Calculated properties

Calculations on ZrTiCu in Cmmm with r²SCAN (remark: without LO-TO splitting) yield a highest zone-center phonon frequency of 254 cm⁻¹.
With GGA-PBEsol, we obtain for tetragonal Sr₂Pt₃ZnGe₄ in P4̄m2 (remark: without LO-TO splitting) a highest zone-center phonon frequency of 222 cm⁻¹.
Calculations on C2H2BClF3N in P-1 (at 0.5 GPa) with r²SCAN+D3(BJ) (remark: without LO-TO splitting) yield a highest zone-center phonon frequency of 3157 cm⁻¹.
With PET-OMat-S (machine-learned potential), we obtain for rhombohedral Y₂IrCu₃ in R3̄m (remark: without LO-TO splitting) a highest zone-center phonon frequency of 237 cm⁻¹.
With PET-OMat-S (machine-learned potential), we obtain for rhombohedral Pb₄CdS₂Se₃ in R3m (remark: without LO-TO splitting) a highest zone-center phonon frequency of 218 cm⁻¹.
Calculations on rhombohedral Si₃H₁₂AlN in R3m with rVV10 (remark: without LO-TO splitting) yield a highest zone-center phonon frequency of 2229 cm⁻¹.
Calculations on Cu2ZrS3 in Cc with PET-OMAD-S (machine-learned potential) (remark: without LO-TO splitting) yield a highest zone-center phonon frequency of 381 cm⁻¹.
With MACE-MPA-0+D3(BJ) (machine-learned potential), we obtain for rhombohedral ZnInPS in R3m (remark: without LO-TO splitting) a highest zone-center phonon frequency of 348 cm⁻¹.
Calculations on monoclinic Al₃TeSe₂ in C2/m with PET-OMat-S+D3(BJ) (machine-learned potential) (remark: without LO-TO splitting) yield a highest zone-center phonon frequency of 453 cm⁻¹.
With rVV10, we obtain for C8H10ClN3O in P-1 (at 0.5 GPa) (remark: without LO-TO splitting) a highest zone-center phonon frequency of 3437 cm⁻¹.
Calculations on orthorhombic NaAgSe in Cmme with GGA-PBEsol (remark: without LO-TO splitting) yield a highest zone-center phonon frequency of 246 cm⁻¹.
With SevenNet-0 (machine-learned potential), we obtain for orthorhombic Ti₂TaRh in Ama2 (remark: without LO-TO splitting) a highest zone-center phonon frequency of 206 cm⁻¹.
Calculations on trigonal CdMg₂ZnS₄ in P3m1 with GGA-PBEsol (remark: without LO-TO splitting) yield a highest zone-center phonon frequency of 382 cm⁻¹.
Calculations on CCl3F3Si in C2/m (at 1.5 GPa) with rVV10 (remark: without LO-TO splitting) yield a highest zone-center phonon frequency of 1140 cm⁻¹.
With GGA-PBEsol, we obtain for rhombohedral Co₂NiSi₂ in R3m (remark: without LO-TO splitting) a highest zone-center phonon frequency of 385 cm⁻¹.
With GGA-PBEsol, we obtain for cubic MgMnAu₂ in Fm3̄m (remark: without LO-TO splitting) a highest zone-center phonon frequency of 259 cm⁻¹.
Calculations on Ba2PdTe in R-3m with MACE-MPA-0 (machine-learned potential) (remark: without LO-TO splitting) yield a highest zone-center phonon frequency of 105 cm⁻¹.
Calculations on orthorhombic Co₅CuIn₆ in Cmmm with SevenNet-0 (machine-learned potential) (remark: without LO-TO splitting) yield a highest zone-center phonon frequency of 204 cm⁻¹.
With GGA-PBEsol, we obtain for rhombohedral InGa₃Al₃Sb₇ in R3m (remark: without LO-TO splitting) a highest zone-center phonon frequency of 322 cm⁻¹.
With MACE-MPA-0 (machine-learned potential), we obtain for Sc6GeC in P2/m (remark: without LO-TO splitting) a highest zone-center phonon frequency of 419 cm⁻¹.
Calculations on orthorhombic MnCoNi₆ in Pmm2 with SevenNet-l3i5 (machine-learned potential) (remark: without LO-TO splitting) yield a highest zone-center phonon frequency of 302 cm⁻¹.
With rVV10, we obtain for orthorhombic C₂Cl₄N₃P in Cmcm (at 4 GPa) (remark: without LO-TO splitting) a highest zone-center phonon frequency of 1501 cm⁻¹.
With GGA-PBEsol, we obtain for orthorhombic Hg₇O₃Cl₂ in Pbcm (+2% equibiaxial strain in (001)) (remark: without LO-TO splitting) a highest zone-center phonon frequency of 548 cm⁻¹.
Calculations on hexagonal Ca₃Ag₃BiP₂ in P6̄ with DFT-LDA (remark: without LO-TO splitting) yield a highest zone-center phonon frequency of 252 cm⁻¹.